Simulation summary

Calculations on a Ga atom (bonded to 4 O; 3.87 Å from the defect) at interstitial H (charge -1; as H on metal; nearest metals Ga at 1.6 Å, In at 2.5 Å, In at 2.5 Å, Zn at 2.6 Å and Ga at 2.6 Å) in amorphous InGaZnO4 of low density (5.53 g/cm³) with LAK on r2SCAN geometries (remark: such values missed their lab check; a learned potential made the glass; usually not the lowest form at this charge) yield a quadrupole coupling C_Q of ⁷¹Ga of 20.2 MHz.